reaction Ru(CH2CHCHCH2)(PhEt)* → Ru(CH2CHCHCH)(PhEt)* + H* on Ru(10-15) precovered with 1.2 PhEt per nm², 1.69 nm² cell, PhEt: ethylbenzene / optB88-vdW//rev-vdW-DF2 (remark: the same calculation in rev-vdW-DF2 missed its lab check on clean surfaces' barriers; an adsorbate's ring lies on the surface, and has nearly left its metal) / E_TS − E_IS, with the adsorbed reactant as initial state 0.52 eV
CH3CH(CH3)OH(ads) → CH3CH(CH3)O(ads) + H(ads) on Rh(111) at a CH2CHCH2 precoverage of 3.0 nm⁻², simulation cell of 1.01 nm² in the surface plane / r²SCAN+rVV10//rev-vdW-DF2 (remark: the same calculation in rev-vdW-DF2 missed its lab check on clean surfaces' barriers; the slab's lower magnetic state isn't used) / E_TS − E_IS, with the adsorbed reactant as initial state 0.66 eV
reaction MoO2(acac)2* → MoO(acac)2* + O* on Mo(111), acac: acetylacetonate / optB88-vdW//rev-vdW-DF2 (remark: the same calculation in rev-vdW-DF2 missed its lab check; only an estimate, as no saddle converged) / E_TS − E_IS, with the adsorbed reactant as initial state 0.50 eV / transition-state level on the energy profile, with the gas-phase reactant as zero -6.37 eV
CHCF* dissociation to CCF* + H* at the (100) surface of iridium / RPBE//rev-vdW-DF2 / E_TS − E_IS, with the adsorbed reactant as initial state 1.18 eV / transition-state level on the energy profile, with the gas-phase reactant as zero -2.46 eV
dissociation of adsorbed Ta(CH3)3Cl2 into adsorbed Ta(CH2)(CH3)2Cl2 and H on the Ta-covered, Al-terminated Al3Ta(110) surface (17.9 Ta nm⁻²), simulation cell of 1.4 nm² in the surface plane / optB88-vdW//rev-vdW-DF2 (remark: the same calculation in rev-vdW-DF2 missed its lab check on clean surfaces' barriers; it may split as it lands) / E_TS − E_IS, with the adsorbed reactant as initial state 0.28 eV
the reaction Ni(CH2CHCH2)(Cp)* → Ni(Cp)* + CH2CHCH2* on Al/Ni-terminated NiAl(110) precovered with 5.3 CH3 per nm², 0.94 nm² cell / r²SCAN+rVV10//rev-vdW-DF2 (remark: the same calculation in rev-vdW-DF2 missed its lab check on clean surfaces' barriers; DFT didn't follow the whole path) / E_TS − E_IS, with the adsorbed reactant as initial state 1.15 eV / transition-state level on the energy profile, with the gas-phase reactant as zero 0.44 eV
the reaction Mo(HBr)(NH)Br3* → Mo(NH)Br3* + HBr* on Mo/N-terminated β-Mo2N(001) / optB88-vdW//rev-vdW-DF2 (remark: the same calculation in rev-vdW-DF2 missed its lab check) / E_TS − E_IS, with the adsorbed reactant as initial state 0.80 eV
reaction Ru(Me-amd)* → Ru* + Me-amd* on Al/Ru-terminated RuAl(110), Me-amd: N,N'-dimethylacetamidinate / rev-vdW-DF2 (remark: this method missed its lab check) / E_TS − E_IS, with the adsorbed reactant as initial state 0.67 eV